We ran r²SCAN on the (01-15) surface of rhombohedral AlInMnCrTi4 (R3m) and found that its surface energy per unit area is 1.96 J/m2.
We ran r2SCAN+rVV10 on monoclinic In2FeSiSe6 (C2) and found that its mean atomic volume is 26.5 Å³/atom.
When the (111) surface of orthorhombic ordered Cu2Te0.5Se2.5 (Pmmn) is calculated with r²SCAN, the work function φ is 5.21 eV.
When monoclinic SnCr2BaS5 (C2/m) is calculated with r²SCAN, the E_f is -1.16 eV/atom.